First-principles data

Crystal, Space group, Case, Functional, Result
AlN, -, "Ni substitutional on Al, charge q = 0, 2S = 3", r²SCAN, nickel–nitrogen distance for the 3 closest nitrogen neighbors 1.94 Å; Ni–N stretching force constant for the 3 nearest N neighbors 6.9 eV/Å²; distance between Ni and its 4th closest N neighbour 1.95 Å; spring constant along the line from nickel to the 4th closest nitrogen atom 6.2 eV/Å²
BN, "F-43m, #216", "interstitial Ni atom, charge-neutral", PBEsol, d(Ni–N) to the closest N atom 1.70 Å; Ni–N distance to the 2nd nearest N atom 1.77 Å; interatomic distance r(Ni–N) to the 3rd closest N atom 1.79 Å; nickel–boron distance for the 2 closest boron neighbors 1.82 Å; distance between Ni and its 4th closest N neighbour 1.91 Å; interatomic distance r(Ni–B) to the 3rd closest B atom 1.94 Å